Simulation summary

## gas-phase dissociation ScH(iPr)2 → Sc(iPr)2 + H
r²SCAN-D4//ωB97X-D3(BJ) results
remark: not checked against measurements
D_0: 3.20 eV

## Si- and Sn-codoped o-ZrO2 (Pca2₁), Si at 3.12% and Sn at 3.12% of the cation sublattice, stress-free, single Zr30SiSnO64 special quasirandom structure, lowest-barrier path found without constraints for polarization reversal in 32 formula units
DFT-LDA results
remark: not checked against measurements; the path passes a structure below both polar states
polarization reversal barrier: 6.9 meV per formula unit

## amorphous In-Ga-Zn-O (In:Ga:Zn = 1:1:2), O atom (bonded to 1 In and 3 Zn at 1.90 to 2.58 Å), no defects, quench #7
HSE06 on r²SCAN geometries results
remark: such values missed their lab check; a learned potential made the glass
NQCC C_Q for ¹⁷O: 1.91 MHz

## elementary step SiH2Cl2* → SiH2Cl* + Cl* on the Si termination of NbSi2(10-12) at 16.3 nm⁻² F precoverage, A = 1.53 nm²
RPBE//rev-vdW-DF2 results
remark: the layer has a lower arrangement that the search missed; the barrier may be far too high, as the path may not begin at the reactant's lowest pose; the surface itself rearranges; counts from the reactant's rearranged layer; the top may be too high, as its layer is in a higher form than the reactant's; may include a further rebuilding of the surface; it binds differently on the clean surface
change in apparent activation energy relative to the clean surface, both measured from the gas phase: 6.16 eV

## 2 Cl added to a regular Si-Si bond near the interface of SiO2 on the (001) face of Si (model 2), 1.9 Å deep in Si, measured from interface 1
r2SCAN meta-GGA results
remark: one site in one model; one charge is only metastable; the defect moves or rebonds away from this site; its rebonding leaves an atom further out short of a bond; the same calculation in HSE06 missed its lab check
Fermi energy relative to the Si VBM at which charge states +2 and +1 are equally stable: -0.47 eV

## H-transfer step from adsorbed CHCHCHCHCHCH to the Pt(111) surface, CHCHCHCHCHCH* → CHCHCHCHCHC* + H*
RPBE//rev-vdW-DF2 results
activation energy from the adsorbed reactant: 0.83 eV

## cubic RuSi (Pm-3m, #221), I_i diffusion, lowest-energy state has I occupying a Si site with that Si displaced, partial pressures of HI and H2 both 1 bar, assuming dilute solution and no compound
PBEsol + harmonic transition-state theory on rescaled r²SCAN geometries and vibrations results
remark: not checked against measurements; the small cell strains the interstitial, raising its energy; the small cell strains the saddle, raising its energy; one saddle of the network is mostly a move of host atoms, with an assumed prefactor
common logarithm of the permeability coefficient in atoms per metre per second at 100 °C: -165.8
common logarithm of the permeability coefficient in atoms per metre per second at 400 °C: -84.5
common logarithm of the permeability coefficient in atoms per metre per second at 800 °C: -46.6

## transition state of the gas-phase protolysis Ru(Me-amd)2(CO)2 + CH3OH → Ru(Me-amd)(CH3O)(CO)2 + HMe-amd, singlet path; HMe-amd: N,N'-dimethylacetamidine, Me-amd: N,N'-dimethylacetamidinate
ωB97X-D3(BJ) results
length of the breaking Ru–N bond: 2.08 Å
Mayer bond order for the Ru-N bond being cleaved: 0.71
length of the breaking H–O bond: 1.00 Å
Mayer bond order for the H-O bond being cleaved: 0.89
incipient Ru–O bond distance: 2.83 Å
Mayer bond order of the forming Ru-O bond: 0.13

## the reaction Mo(PhEt)2* → Mo(PhEt)* + PhEt* on Mo(110), PhEt: ethylbenzene
harmonic transition-state theory on optB88-vdW//rev-vdW-DF2 results
remark: the same calculation in rev-vdW-DF2 missed its lab check on barriers; an adsorbate's ring lies on the surface, and has nearly left its metal; the path may rise further; only an estimate, as no saddle converged
base-10 logarithm of the per-site reverse rate constant in s⁻¹ at 300 °C and unit coverages: -25.6

## amorphous In-Ga-Zn oxide (In:Ga:Zn = 3:1:1), In atom (bonded to 6 O at 2.07 to 2.53 Å), defect-free, quenched sample 6
r2SCAN meta-GGA results
remark: such values missed their lab check, which had only other elements; a learned potential made the glass
¹¹⁵In NQCC (C_Q): -239 MHz
η (EFG): 0.78

## amorphous In-Ga oxide (In:Ga = 1:2), O atom (bonded to 2 In and 1 Ga; 3.69 Å from the defect) at interstitial H (charge +1; as a hydroxyl; nearest metals Ga at 2.6 Å, Ga at 2.6 Å, Ga at 2.7 Å, Ga at 3.1 Å and In at 3.3 Å)
HSE06 on r²SCAN geometries results
remark: such values missed their lab check; a learned potential made the glass; includes a lasting rearrangement of the glass
NQCC C_Q for ¹⁷O: 6.49 MHz

## interstitial O atom in the vicinity of the a-Al2O3/a-SiO2 interface, interface 1, depth 2.0 Å into a-Al2O3, CN(Al) = 1 and CN(O) = 1 for charge +1, CN(Al) = 3 for charge -2
HSE06 hybrid DFT results
remark: one site in one model; a metastable level; includes a wider rearrangement of the stack; not converged with the cell's size; its depth differs with its charge; this method missed its lab check; includes rebonding
vertical charge transition level above the VBM of amorphous Al2O3 (charge -1 → -2): 3.38 eV
E_rel (q: -1 → -2, after the vertical transition): 1.90 eV
vertical charge transition level above the VBM of amorphous Al2O3 (charge -2 → -1): 0.17 eV
E_rel (q: -2 → -1, after the vertical transition): 1.30 eV
1D configuration coordinate offset ΔQ, charge states -1/-2: 3.7 amu^½ Å